Simulation summary

| Crystal | Space group | Case | Theory | Remark | Result |
|---|---|---|---|---|---|
| zinc-blende SiGe | F-43m | P migration by the interstitial mechanism, an ordered alloy, path: the lowest for long-range travel, charge -1 | PBEsol | a rival form or path lies close; not checked against measurements | lowest principal value of the elastic dipole difference, saddle point minus orientation-averaged ground state (positive = expansive) -7.3 eV; intermediate principal value of the saddle-point elastic dipole tensor relative to the orientation-averaged ground state (positive = expansive) -2.6 eV; max. principal value of the migration dipole tensor, transition state minus orientational average of the ground state (> 0 for expansion) 11.0 eV |
| H$_{3}$PO$_{4}$-assisted hydrolysis of the Si–Si bond in the silicon cluster model Si(SiH$_{3}$)$_{2}$(OH)-SiH$_{3}$ in aqueous solution | - | 3 more waters included explicitly, 1 mol dm⁻³ etchant, proceeds directly with no adduct | ωB97M-V/C-PCM//B3LYP-D4 | this method missed its lab check | Gibbs energy of activation Δ‡G at 25 °C referenced to the separated reactants (Si–O bond making, Si–Si bond breaking, 3 hydrogen transfers) 129.4 kJ/mol; Gibbs free energy change from the separated reactants to the product complex at 25 °C -66.3 kJ/mol |
| AlN(0001) with 0.75 ML NH$_{2}$ + 0.25 ML NH$_{3}$ on the surface Al atoms | - | reaction RuCpEt(CO)2 → Ru(C5H5)Et(CO)* + CO (RuCpEt(CO)2 = dicarbonyl(cyclopentadienyl)(ethyl)ruthenium), lateral cell area: 1.00 nm² | optB88-vdW//r2SCAN+rVV10 | r2SCAN+rVV10 missed its lab check on barriers; a lower path may exist; the polar slab has an unscreened field | activation energy from the adsorbed state 2.09 eV; apparent barrier (transition state vs. separated reactants) 1.35 eV |
| solid Cu4(C9H18N3)2(hmds)2 (C9H18N3 has SMILES CCN(CC)C(=[N-])N1CCCC1) | - | molecular solid, P$\bar{1}$, 1 f.u. per primitive cell | r2SCAN+rVV10//rev-vdW-DF2 | the same calculation in rev-vdW-DF2 missed its lab check on differences between like compounds | vibrationless sublimation energy Δ$_{sub}$E at 0 K 230.8 kJ/mol; enthalpy of sublimation at 298 K, estimated as the static sublimation energy minus 2RT 225.8 kJ/mol |
| monoclinic HfO2 | P21/c | Si on Hf's site, charge -2, no free-carrier scattering, 1e20 defects/cm³, averaged over directions | r2SCAN + T-matrix and Boltzmann transport | this method missed its lab check on dopants that give free carriers; the defect's scattering is probably a little low; the host's anharmonic force constants fit less well than usual | relative lowering of the 300 K lattice thermal conductivity 19 %; defect-induced thermal resistivity at 300 K 18 m K/kW |
| a-Ta$_{2}$O$_{5}$ with an OH site density of 4.7 sites/nm² | - | reaction Ru(chd)(CO)3 → Ru(chd)(CO)2* + CO (Ru(chd)(CO)3 = tricarbonyl(1,3-cyclohexadiene)ruthenium), 1.27 nm² supercell, gas pressure 10 Pa | transition-state theory on HSE06-D3(BJ)//r2SCAN+rVV10 | r2SCAN+rVV10 missed its lab check on sticking probabilities; a lower path may exist; one patch of a glass that a learned potential made; the slab has a lower form | Arrhenius activation energy of the reaction from the adsorbed state at 250 °C 1.64 eV; log10[k(250 °C)/s⁻¹] for the adsorbed precursor state reacting -2.8; log10 of the reverse rate constant in s⁻¹ at 250 °C 9.4; log10 of the reactive sticking coefficient at 250 °C -9.7 |
| one Ir atom on free-standing nanoporous graphene with a pore made by removing one carbon hexagon, its 6 rim atoms replaced by O | - | - | r2SCAN+rVV10 | not checked against measurements; assumes that the spin changes freely | through-sheet diffusion barrier from where the atom lands 1.87 eV |
| fcc platinum | - | Ni$_{\mathrm{Pt}}$ center | PBEsol | this method missed its lab check | principal value of the isotropic elastic dipole tensor, P (positive = expansive) -6.9 eV |
| As atom with a dangling bond and two back bonds to Ga near the boundary between Al$_{2}$O$_{3}$ and As-terminated (001) GaAs | - | 0.7 Å into the GaAs from interface 1, the upper As-terminated (001) face of GaAs against Al2O3, total charge 0, reaction: As• + H2 → As-H + H | HISS + transition-state theory with a kT/h prefactor | one path at one site in one model; a route with other bond changes is lower; the released atom ends up bonded, not free; not checked against measurements | log₁₀ of the forward reaction rate (s⁻¹) including zero-point energy at 125 °C 6.9; log₁₀ of the forward reaction rate (s⁻¹) including zero-point energy at 400 °C 9.6 |
| tetragonal (P42/nmc) Hf0.5Zr0.5O2 with Ge on 6.25% of the cation sites | - | clamped to the polar phase's (111) plane at +3% biaxial strain, in its own lowest orientation, one quasi-random Hf15Zr15Ge2O64 cell | r2SCAN+rVV10 | this method missed its lab check; the tetragonal cell is distorted, and is tetragonal only on average | mean static relative permittivity at constant strain 31.7; static relative permittivity perpendicular to the film plane, strain held fixed, 4-fold axis inclined about 55° to the normal 25.0; lowest principal low-frequency permittivity at constant strain, electronic plus ionic 19.9; intermediate principal value of the clamped static dielectric tensor 28.1; greatest principal value of the static relative permittivity tensor at zero strain change 47.3 |
| reaction Ti(CH3CH(CH3)O)2(NH2)* → Ti(CH3CH(CH3)O)2* + NH2* on N/Ti-terminated TiN(100) | - | - | RPBE//rev-vdW-DF2 | this method puts whole depositions too far uphill | energy change of the surface reaction, each species adsorbed on its own 0.96 eV |
| vacant O site in amorphous In–Ga–Zn oxide (In:Ga:Zn = 3:1:2) | - | N = 168 atoms, sample 1, E$_{F}$ − E$_{CBM}$ = 0, with respect to ½O$_{2}$ | HSE06 (relaxed in HSE06) | a learned potential made the glass; not checked against measurements | formation energy at the most stable site in charge state 0 2.43 eV |